Relaxed structures from a DFT study of the ligand transfer F* + TiCl4 → Cl* + TiFCl3, which hands Cl to a top Al atom (originally bonded to 2 O and 2 F) on fluorinated α-Al2O3(0001), with 10.2 F per nm²

They can include metastable forms and reference structures, such as a clean host or a free molecule. Learned potentials proposed many of the starting structures, and made any amorphous part.

A slab (Al56Cl4F28O70Ti), relaxed in r2SCAN+rVV10 with the first 42 atoms held:
159
Lattice="12.5758 0 0 -6.2879 10.891 0 0 0 27.5" pbc="T T F"
F 8.126 1.446 6.001
F 3.639 3.002 6.001
F -0.848 4.56 6
F 7.23 6.113 6.001
F 2.74 7.672 6
F -1.755 9.225 6
F 6.331 10.783 6
Al 0.031 0.167 7.603
Al 8.114 1.724 7.604
Al 3.624 3.28 7.603
Al -0.867 4.836 7.604
Al 7.217 6.391 7.604
Al 2.726 7.947 7.604
Al -1.766 9.503 7.603
F 8.436 0.029 8.319
F 3.944 1.584 8.319
F -0.547 3.14 8.318
F 7.538 4.697 8.318
F 3.046 6.253 8.318
F -1.445 7.808 8.318
F 6.639 9.364 8.318
O 11.106 0.622 8.385
O 1.325 1.072 8.357
O 6.614 2.178 8.385
O 9.409 2.628 8.357
O 2.123 3.734 8.385
O 4.918 4.184 8.357
O -2.368 5.29 8.385
O 0.427 5.74 8.357
O 5.716 6.846 8.385
O -4.065 7.295 8.357
O 1.225 8.402 8.385
O 4.02 8.852 8.357
O -3.267 9.957 8.384
O -0.472 10.407 8.357
Al 5.508 1.033 9.221
Al 1.017 2.589 9.221
Al 9.102 4.145 9.221
Al 4.61 5.701 9.221
Al 0.118 7.257 9.221
Al -4.372 8.813 9.221
Al 3.712 10.369 9.221
Al 2.663 0.47 9.542
Al 10.748 2.025 9.541
Al 6.255 3.581 9.543
Al 1.765 5.137 9.543
Al -2.727 6.694 9.542
Al 5.358 8.25 9.542
Al 0.865 9.805 9.543
O 4.29 0.111 10.466
O 6.813 0.526 10.487
O 9.61 0.9 10.467
O -0.204 1.668 10.465
O 2.322 2.084 10.486
O 5.118 2.456 10.469
O 7.882 3.222 10.467
O 10.406 3.638 10.488
O 0.628 4.013 10.468
O 3.39 4.777 10.47
O 5.914 5.193 10.488
O 8.713 5.568 10.467
O -1.099 6.333 10.469
O 1.424 6.749 10.489
O 4.22 7.123 10.468
O 6.985 7.888 10.466
O -3.066 8.303 10.486
O -0.271 8.679 10.468
O 2.492 9.445 10.469
O 5.015 9.862 10.486
O -4.761 10.235 10.464
Al 0.016 0.012 11.294
Al 8.098 1.565 11.294
Al 3.607 3.119 11.299
Al -0.883 4.677 11.296
Al 7.202 6.234 11.292
Al 2.71 7.79 11.296
Al -1.784 9.346 11.295
Al 5.37 1.03 11.824
Al 0.886 2.586 11.819
Al 8.97 4.142 11.819
Al 4.477 5.697 11.82
Al -0.014 7.254 11.821
Al -4.504 8.812 11.822
Al 3.582 10.367 11.82
O 11.154 0.514 12.631
O 1.1 0.937 12.638
O 6.661 2.071 12.628
O 2.17 3.628 12.634
O 7.457 4.808 12.646
O -2.318 5.182 12.628
O 5.762 6.74 12.627
O 1.272 8.293 12.632
O 6.552 9.475 12.631
O -3.209 9.847 12.617
O -0.691 10.264 12.648
O 8.358 0.14 12.653
O 3.858 1.691 12.658
O 9.188 2.485 12.65
O -0.625 3.252 12.652
O 4.695 4.041 12.652
O 0.206 5.598 12.655
O 2.967 6.362 12.658
O 8.29 7.156 12.653
O -1.523 7.917 12.656
O 3.796 8.709 12.651
Al 2.71 0.554 13.599
Al 10.818 2.121 13.577
Al 6.323 3.682 13.574
Al 1.831 5.236 13.585
Al -2.66 6.795 13.582
Al 5.428 8.358 13.571
Al 0.932 9.907 13.577
Al 12.479 0 13.891
Al 7.969 1.564 13.887
Al 3.475 3.111 13.893
Al -1.014 4.671 13.889
Al 7.067 6.235 13.883
Al 2.579 7.786 13.891
Al -1.917 9.347 13.886
O 6.861 0.424 14.734
O 2.368 1.979 14.743
O 10.455 3.529 14.735
O 5.968 5.089 14.731
O 1.469 6.646 14.744
O -3.009 8.21 14.747
O 5.067 9.758 14.732
F -4.809 10.35 14.712
F 9.532 1.014 14.811
O -0.423 1.516 14.762
F 5.046 2.567 14.806
O 7.662 3.079 14.76
F 0.55 4.122 14.815
O 3.174 4.631 14.771
F 8.643 5.672 14.778
O -1.323 6.184 14.764
F 4.139 7.235 14.813
O 6.754 7.757 14.755
F -0.344 8.796 14.801
O 2.272 9.302 14.764
O -2.209 10.861 14.762
Al 5.364 0.869 15.529
Al 0.866 2.42 15.52
Al 8.954 3.988 15.508
Al 4.47 5.544 15.509
Al -0.038 7.104 15.508
Al 3.567 10.212 15.508
Al -4.498 8.516 15.623
F 8.235 7.236 16.923
F -4.694 9.516 17.018
F 0.841 2.664 17.131
F 8.94 4.239 17.119
F 4.517 5.825 17.117
F -0.112 7.385 17.114
F 3.559 10.461 17.12
Cl 5.337 1.141 17.578
Ti 7.818 8.094 18.634
Cl 5.76 8.668 18.963
Cl 7.985 6.212 19.687
Cl -3.36 9.363 19.693

A slab (Al56Cl4F28O70Ti), relaxed in r2SCAN+rVV10 with the first 42 atoms held:
159
Lattice="12.5758 0 0 -6.2879 10.891 0 0 0 27.5" pbc="T T F"
F 8.126 1.446 6.001
F 3.639 3.002 6.001
F -0.848 4.56 6
F 7.23 6.113 6.001
F 2.74 7.672 6
F -1.755 9.225 6
F 6.331 10.783 6
Al 0.031 0.167 7.603
Al 8.114 1.724 7.604
Al 3.624 3.28 7.603
Al -0.867 4.836 7.604
Al 7.217 6.391 7.604
Al 2.726 7.947 7.604
Al -1.766 9.503 7.603
F 8.436 0.029 8.319
F 3.944 1.584 8.319
F -0.547 3.14 8.318
F 7.538 4.697 8.318
F 3.046 6.253 8.318
F -1.445 7.808 8.318
F 6.639 9.364 8.318
O 11.106 0.622 8.385
O 1.325 1.072 8.357
O 6.614 2.178 8.385
O 9.409 2.628 8.357
O 2.123 3.734 8.385
O 4.918 4.184 8.357
O -2.368 5.29 8.385
O 0.427 5.74 8.357
O 5.716 6.846 8.385
O -4.065 7.295 8.357
O 1.225 8.402 8.385
O 4.02 8.852 8.357
O -3.267 9.957 8.384
O -0.472 10.407 8.357
Al 5.508 1.033 9.221
Al 1.017 2.589 9.221
Al 9.102 4.145 9.221
Al 4.61 5.701 9.221
Al 0.118 7.257 9.221
Al -4.372 8.813 9.221
Al 3.712 10.369 9.221
Al 2.664 0.47 9.541
Al 10.749 2.029 9.54
Al 6.257 3.584 9.543
Al 1.761 5.136 9.546
Al -2.728 6.692 9.545
Al 5.359 8.248 9.54
Al 0.864 9.803 9.543
O 4.29 0.11 10.467
O 6.814 0.526 10.486
O 9.613 0.898 10.465
O -0.202 1.666 10.469
O 2.323 2.083 10.488
O 5.119 2.456 10.466
O 7.882 3.221 10.463
O 10.409 3.635 10.489
O 0.624 4.01 10.472
O 3.391 4.778 10.469
O 5.915 5.197 10.487
O 8.713 5.566 10.467
O -1.101 6.333 10.471
O 1.423 6.747 10.488
O 4.22 7.125 10.469
O 6.98 7.895 10.46
O -3.065 8.31 10.481
O -0.27 8.678 10.471
O 2.493 9.442 10.469
O 5.015 9.861 10.489
O -4.761 10.238 10.467
Al 0.015 0.01 11.29
Al 8.103 1.569 11.28
Al 3.61 3.123 11.294
Al -0.89 4.679 11.312
Al 7.204 6.24 11.302
Al 2.707 7.783 11.292
Al -1.783 9.341 11.297
Al 5.375 1.032 11.816
Al 0.884 2.589 11.82
Al 8.968 4.147 11.83
Al 4.486 5.695 11.823
Al -0.028 7.247 11.83
Al -4.501 8.813 11.815
Al 3.582 10.361 11.812
O 8.353 0.13 12.64
O 11.157 0.507 12.629
O 6.659 2.074 12.627
O 9.186 2.481 12.644
O 2.17 3.625 12.632
O 7.453 4.805 12.638
O -2.31 5.169 12.631
O 5.766 6.734 12.634
O 8.283 7.175 12.62
O 1.272 8.289 12.632
O 6.56 9.477 12.649
O -3.217 9.857 12.628
O -0.693 10.265 12.646
O 1.105 0.932 12.651
O 3.867 1.696 12.65
O -0.625 3.246 12.667
O 4.699 4.04 12.654
O 0.204 5.594 12.657
O 2.968 6.36 12.653
O -1.536 7.912 12.664
O 3.799 8.711 12.661
Al 2.735 0.571 13.578
Al 10.817 2.122 13.573
Al 6.343 3.693 13.593
Al 1.823 5.234 13.578
Al -2.699 6.774 13.628
Al 5.438 8.336 13.571
Al 0.925 9.898 13.563
Al 12.477 0.001 13.88
Al 7.957 1.566 13.859
Al 3.483 3.121 13.884
Al -1.05 4.665 13.922
Al 7.105 6.224 13.906
Al 2.582 7.773 13.885
Al -1.914 9.338 13.886
O 6.877 0.412 14.729
F 9.554 0.979 14.726
O 2.376 1.978 14.736
O 5.968 5.089 14.738
F 8.668 5.786 14.675
O 1.477 6.642 14.74
O 5.081 9.75 14.749
O -0.421 1.502 14.771
F 5.046 2.563 14.805
O 7.669 3.056 14.781
O 10.453 3.494 14.776
F 0.547 4.117 14.82
O 3.17 4.631 14.765
O -1.308 6.191 14.778
F 4.144 7.237 14.81
O 6.76 7.752 14.761
O -3.013 8.227 14.753
F -0.336 8.8 14.795
O 2.27 9.287 14.775
F -4.83 10.35 14.798
O -2.203 10.865 14.76
Al 3.566 10.223 15.426
Al 5.379 0.874 15.51
Al 0.871 2.426 15.503
Al 4.468 5.54 15.508
Al -0.024 7.106 15.513
Al -4.521 8.644 15.524
Al 9.001 3.652 15.784
F 9.144 2.209 16.892
F 8.866 4.781 16.972
F 3.505 10.656 17.049
F 0.836 2.657 17.12
F 4.432 5.813 17.117
F -0.004 7.435 17.112
F -4.578 8.97 17.122
Cl 5.457 1.194 17.56
Ti 9.333 1.264 18.588
Cl 11.389 1.167 19.22
Cl 1.907 10.53 19.47
Cl 8.561 2.944 19.704
